We ran PET-MAD-S 1.6 (machine-learned potential) on AgCu4Sr [F-43m, cubic] and found that its lowest optical phonon at the zone centre (negative if imaginary) is 83.47 cm⁻¹.
When AuCuIn4 [P4/mmm] (+0.5% biaxial strain in the (110) plane) is calculated with PET-MAD-S 1.6 (machine-learned potential), the lowest optical phonon at the zone centre (negative if imaginary) is 55.79 cm⁻¹.
When SnSrK2S4 [I-42m, tetragonal] ((001) in-plane biaxial strain of -3%) is calculated with r2SCAN, the lowest optical phonon at the zone centre (negative if imaginary) is 72.55 cm⁻¹, the mean electronic relative permittivity is 4.381, the long-wavelength refractive index (mean over directions) is 2.093 and the birefringence (extraordinary less ordinary index) is 0.074.
When Os6Mo2CrSi3 [Immm, orthorhombic] is calculated with r2SCAN, the lowest optical phonon at the zone centre (negative if imaginary) is -88.44 cm⁻¹.
We ran PBEsol on W2BiCuO8 [P1, triclinic] (ε_biax = +1% in the (001) plane, all other strains zero) and found that its lowest optical phonon at the zone centre (negative if imaginary) is 33.42 cm⁻¹, its mean electronic relative permittivity is 6.532 and its long-wavelength refractive index (mean over directions) is 2.556.
We ran PET-OMat-S (machine-learned potential) on Hg3MgSeTe3 [R3m, rhombohedral] ((0001) in-plane biaxial strain of +1.6%) and found that its lowest optical phonon at the zone centre (negative if imaginary) is 18.05 cm⁻¹.
When stannite Cu2CdSnS4 [I-42m] (+1.2% uniaxial strain along [100]) is calculated with PBEsol, the lowest optical phonon at the zone centre (negative if imaginary) is 58.71 cm⁻¹.
When CdAuCuGeS3Te [P1, triclinic] (P = 1 GPa) is calculated with MACE-MPA-0 (machine-learned potential), the lowest optical phonon at the zone centre (negative if imaginary) is 23.83 cm⁻¹.
When VMoCr2N4 [P3m1, trigonal] is calculated with HSE06, the lowest optical phonon at the zone centre (negative if imaginary) is 167.8 cm⁻¹.
We ran PBEsol on Pb3Mg2S3Se2 [R-3m, rhombohedral] and found that its lowest optical phonon at the zone centre (negative if imaginary) is 36.69 cm⁻¹.
We ran PBEsol on MgNaBN2 [I-4m2, tetragonal] (-2.25% axial strain in the [001] direction) and found that its lowest optical phonon at the zone centre (negative if imaginary) is 167.2 cm⁻¹, its mean electronic relative permittivity is 3.111, its long-wavelength refractive index (mean over directions) is 1.764 and its birefringence (extraordinary less ordinary index) is 0.229.
When Pb2BiSbSe5 [Cm] (on the lattice of Sn2BiSbSe5) is calculated with r2SCAN, the lowest optical phonon at the zone centre (negative if imaginary) is -66.60 cm⁻¹.
As measured, unstrained NbLiO3 (R3c) has an electronic permittivity of 4.5 (single crystal, at 1060 nm, square of refractive index at 1.06 um), a refractive index of 2.29 (at 600 nm) and a size of the birefringence of 0.09 (single crystal, at 589 nm). We ran r2SCAN on ilmenite-type NbLiO3 [R-3, rhombohedral] ((0001) in-plane biaxial strain of +1%) and found that its lowest optical phonon at the zone centre (negative if imaginary) is 171.8 cm⁻¹, its mean electronic relative permittivity is 4.144, its long-wavelength refractive index (mean over directions) is 2.036 and its birefringence (extraordinary less ordinary index) is -0.394.
We ran PET-OMat-S (machine-learned potential) on K2Pt3Se4 [Fmmm] and found that its lowest optical phonon at the zone centre (negative if imaginary) is 49.95 cm⁻¹.
We ran PBEsol on BiMg2S [R-3m, rhombohedral] and found that its lowest optical phonon at the zone centre (negative if imaginary) is 89.98 cm⁻¹.
We ran PBEsol on α-CdP2 ((001) in-plane biaxial strain of -1.2%) and found that its lowest optical phonon at the zone centre (negative if imaginary) is 56.13 cm⁻¹.
We ran PBEsol on PtK2As2 [Cmcm, orthorhombic] and found that its lowest optical phonon at the zone centre (negative if imaginary) is 25.97 cm⁻¹.
When AgCuSr2 [P4/mmm, tetragonal] is calculated with PBEsol, the lowest optical phonon at the zone centre (negative if imaginary) is 66.90 cm⁻¹, the resistivity from phonons at 300 K (in the basal plane) is 16.72 μΩ cm, the resistivity from phonons at 300 K (along c) is 16.12 μΩ cm, the electron-phonon coupling constant λ is 0.418 and the electrons' mean free path at 300 K is 7.106 nm.
We ran PBEsol on Cu5Mg [Cmmm, orthorhombic] (at the lattice parameters of MgNi5) and found that its lowest optical phonon at the zone centre (negative if imaginary) is 173.9 cm⁻¹.
When stannite SnCdCu2Se4 [I-42m, tetragonal] is calculated with LDA, the lowest optical phonon at the zone centre (negative if imaginary) is 47.21 cm⁻¹.
When epsilon-SnCu3 [Pmmn, orthorhombic] (applied [010]–[100] shear of +3%) is calculated with PBEsol, the lowest optical phonon at the zone centre (negative if imaginary) is 90.86 cm⁻¹.
We ran rVV10 on Ta2Se [P4/nmm, tetragonal] (+0.8% axial strain in the [100] direction) and found that its lowest optical phonon at the zone centre (negative if imaginary) is 43.71 cm⁻¹.
We ran Stillinger-Weber (force field) on Zn5Hg3S5Se3 [P3m1, trigonal] ((0001) in-plane biaxial strain of -1.2%) and found that its lowest optical phonon at the zone centre (negative if imaginary) is 22.47 cm⁻¹.
When Zn2Ag3La [P6/mmm, hexagonal] is calculated with SevenNet-0 (machine-learned potential), the lowest optical phonon at the zone centre (negative if imaginary) is 47.30 cm⁻¹.
We ran PBEsol on Sr2Ga2O5 [C2/m] and found that its lowest optical phonon at the zone centre (negative if imaginary) is 107.8 cm⁻¹, its mean lattice thermal conductivity at 300 K is 3.693 W/(m K) and its mean lattice thermal conductivity at 300 K with a single isotope of each element is 3.699 W/(m K).
We ran PBEsol on Cu3As [P6322] and found that its lowest optical phonon at the zone centre (negative if imaginary) is -61.85 cm⁻¹.
When Cu3Pt2Sr [P6/mmm, hexagonal] is calculated with SevenNet-l3i5 (machine-learned potential), the lowest optical phonon at the zone centre (negative if imaginary) is 67.03 cm⁻¹.
We ran r2SCAN on arsenopyrite-type IrN2 (ε_biax = +2.4% in the (010) plane, all other strains zero) and found that its lowest optical phonon at the zone centre (negative if imaginary) is 164.4 cm⁻¹.
We ran HSE06 on Cd3Hg2S5 [R3m] (-3% uniaxial strain along [0001], other dimensions held) and found that its lowest optical phonon at the zone centre (negative if imaginary) is 22.12 cm⁻¹.
We ran PBEsol on NaSbTe2 [R3m, rhombohedral] and found that its lowest optical phonon at the zone centre (negative if imaginary) is 83.81 cm⁻¹.
When PtSnZrS6 [P3m1, trigonal] (applied [11-20]–[1-100] shear of +2.25%) is calculated with HSE06+D3(BJ), the lowest optical phonon at the zone centre (negative if imaginary) is 30.68 cm⁻¹.
We ran PBEsol on CdBeGe2As4 [I-4, tetragonal] (uniaxial strain ∥ [001]: +2%, transverse dimensions constant) and found that its lowest optical phonon at the zone centre (negative if imaginary) is 65.56 cm⁻¹.